{"compound": "zinc-blende SiGe", "space_group": "F-43m", "system": "vacancy of Si next to interstitial H, an ordered alloy, charge -1, spin 1, about C3v symmetry, nucleus: H with 1 Ge at 1.53 Å, part of the defect, 2.71 Å from the atom with the most spin", "method": "PBEsol on HSE06 geometries", "¹H Fermi contact coupling [MHz]": -0.87, "¹H anisotropic hyperfine constant b (A∥ = a + 2b) [MHz]": 0.37, "∫(ρ↑ − ρ↓) dV over the atom's Voronoi cell [electrons]": 0.052}